Simulation summary

HSEsol run on monoclinic SnHfS₂Se₂ in Pm, no. 6, free-standing 2D crystal, 2-layer (remark: doubtful) finished: ionization potential = 6.29 eV
LDA run on wolframite-type scandium orthotantalate in P2/c, no. 13, (001) slab, film thickness 10.1 Å finished: ionization potential = 7.01 eV
PBE+D3 run on rhombohedral ordered KCl₀.₆Br₀.₄ in R3̄m, no. 166, (112̄0) slab, film thickness 9.0 Å finished: ionization potential = 5.66 eV
PBE run on tetragonal ordered Hf₀.₅Ti₀.₅O₂ in I4̄m2, no. 119, (100) slab, film thickness 3.9 Å finished: ionization potential = 7.22 eV